When SiH₃N(CH₃)₂ on Si-terminated MnP-type RhSi(011), axes b < a < c is calculated with detailed balance with unit sticking on r²SCAN+rVV10//rev-vdW-DF2 (remark: the same calculation in rev-vdW-DF2 missed its lab check on binding energies; some starts fell apart, so it may be short-lived), the log10 of the desorption rate constant in s⁻¹ (200 °C) is -1.9, the log10 of the desorption rate constant in s⁻¹ (300 °C) is 1.6 and the log10 of the desorption rate constant in s⁻¹ (400 °C) is 4.1.